Calculated properties

According to GGA-PBEsol, Sb substituting for W in NbW3CN3 [P-6m2] (1 in 9) has a density of states within about 0.4 eV of the Fermi energy of 0.355 states/eV per atom.
According to r²SCAN, H_i (q = 0) in tetragonal U2SbN2 [I4/mmm, No. 139] (supercell size: 25 atoms) has a density of states within about 0.4 eV of the Fermi energy of 0.732 states/eV per atom, an electron spin polarization in an energy window around EF of 92.25 %, a total spin moment per cell of 14 μB and a largest single-site spin moment (m_max) of 1.612 μB.